| compound | symmetry | case | method | remark | result |
|---|---|---|---|---|---|
| SmRh$_{2}$B$_{2}$C(112) | I4/mmm | terminated by B over SmRh$_{2}$C | r2SCAN | - | outward relaxation of surface B atoms relative to the slab center -0.38 Å |
| moskvinite KNa$_{2}$YSi$_{6}$O$_{15}$ | - | Mg-on-Y substitution, growth conditions most conducive to defect formation | r2SCAN with HSE06 band edges | further charges may be stable | defect formation energy with E$_{F}$ halfway between the VBM and CBM 0.36 eV |
| Sr2ZnMoO6 | I4/m | Zn on Mo's site | HSE06 | - | E(2-/3-) - E$_{VBM}$ 1.65 eV; E$_{CBM}$ - E(2-/3-) 1.99 eV; E(3-/4-) - E$_{VBM}$ 1.92 eV; E$_{CBM}$ - E(3-/4-) 1.73 eV |
| La$_{2}$MgNiO$_{6}$ | R-3 | antisite Mg on the La sublattice | r2SCAN with HSE06 band edges | - | E(1+/1-) - E$_{VBM}$ 0.63 eV; E$_{CBM}$ - E(1+/1-) 2.05 eV |